Simulation summary

tetragonal yttrium dicarbide; r²SCAN, with independent particles; thin-film extinction coefficient (k) at λ = 193 nm 0.68; optical constant n of the film at a wavelength of 193 nm 1.99
Ni3DyLaP3O [#129]; r²SCAN, with independent particles; thin-film extinction coefficient (k) at λ = 193 nm 1.52; optical constant n of the film at a wavelength of 193 nm 2.40
Na2W2O7 [P21]; r²SCAN with the gap of HSE06, with independent particles; thin-film extinction coefficient (k) at λ = 193 nm 1.78; optical constant n of the film at a wavelength of 193 nm 2.26
Mg2La3Sb3O14 [#166]; r²SCAN with the gap of HSE06, with independent particles; thin-film extinction coefficient (k) at λ = 193 nm 0.34; optical constant n of the film at a wavelength of 193 nm 2.33
In2PdIr [#123]; r²SCAN+rVV10, with independent particles; thin-film extinction coefficient (k) at λ = 193 nm 2.11; optical constant n of the film at a wavelength of 193 nm 2.15; thickness for OD 3 at 193 nm 50 nm
ordered In0.75Ga0.25N [#31]; r²SCAN with the gap of HSE06, with independent particles; thin-film extinction coefficient (k) at λ = 193 nm 1.22; optical constant n of the film at a wavelength of 193 nm 2.31
Sn2ZnCl6 [#1]; r²SCAN with the gap of HSE06, with independent particles; thin-film extinction coefficient (k) at λ = 193 nm 1.25; optical constant n of the film at a wavelength of 193 nm 1.98
Hf3CN [R-3]; r²SCAN, with independent particles; thin-film extinction coefficient (k) at λ = 193 nm 1.84; optical constant n of the film at a wavelength of 193 nm 2.11